Computed values

1. Sn2GeSiO8 [C2/m]: DFT (PBEsol) formation energy per atom -1.95 eV atom⁻¹
2. Sr3SnO4 [Amm2]: SevenNet-0 (machine-learned potential) frequency of the lowest Γ-point optical mode (negative values denote imaginary frequencies) -239.6 1/cm
3. GeSe2O6 [P21/c], +1% biaxial strain in the (100) plane, other dimensions held: DFT (PBEsol) strain energy 0.683 meV atom⁻¹, average in-plane stress (tensile positive) 0.769 GPa
4. SrLiZn [P4/nmm], on the lattice of SrMgZn: r2SCAN meta-GGA theoretical band gap 0.00 eV
5. RuAg [Pm-3m]: GW (G0W0@PBEsol) theoretical band gap 0.00 eV
6. Al4BSb5 [Imm2]: r2SCAN meta-GGA (remark: without LO-TO splitting) ω_max(Γ) 523 1/cm
7. Sr2CuO4 [I4/mmm], at 4 GPa: PET-MAD-S 1.6 (machine-learned potential) frequency of the lowest Γ-point optical mode (negative values denote imaginary frequencies) 136.4 1/cm
8. Ag4Li2InGa [P4/mmm]: PET-OMat-S (machine-learned potential) bulk modulus K 61 GPa
9. ScCu4Ga [F-43m]: r2SCAN meta-GGA volume per atom 13.6 Å³ per atom
10. NaClF2 [P63/mmc]: DFT (PBEsol) volume per atom 17.1 Å³ per atom
11. CaZn3SeTe3 [R3m]: DD-RSH-CAM theoretical band gap 2.74 eV
12. MgGeP2 [I-42d], +2.25% shear strain between [100] and [001]: r2SCAN meta-GGA strain energy 1.766 meV atom⁻¹, σ_shear 1.141 GPa
13. FrK2F3 [P-3m1], +1.2% uniaxial strain along [0001]: DFT (PBEsol) strain energy 0.294 meV atom⁻¹, applied uniaxial stress (σ > 0 for tension) 0.372 GPa
14. Ba2Ga2TaNbO10 [P-1]: DD-r²SCANH+SOC theoretical band gap 5.66 eV
15. PtAl4 [I4/mmm]: EAM (force field) elastic stiffness c44 44.55 GPa, Poisson's ratio from the Hill-averaged bulk and shear moduli 0.330, isotropic aggregate VP 4.955 km s⁻¹, S-wave velocity of the polycrystalline material 2.496 km s⁻¹, Debye characteristic temperature from elastic data 332.2 K
16. Ba2LaTaO6 [R-3], +2.4% uniaxial strain along [1-100]: HSE06 hybrid DFT (remark: doubtful: the cells may differ in a second way, such as a distortion that only some of them made, so their differences needn't come from the stated change) frequency of the lowest Γ-point optical mode (negative values denote imaginary frequencies) 68.14 1/cm